* aqueous [RuBr(H2O)5]⁺, octahedral, singlet: ωB97M-V/SMD//B3LYP-D4 with no outer waters intrinsic atomic orbital (IAO) charge of the Ru atom 0.84 e, IAO atomic charge of the bromine ligand -0.65 e, mean net charge per inner-sphere water molecule in the intrinsic atomic orbital basis 0.16 e, most positive H atomic charge (IAO) 0.435 e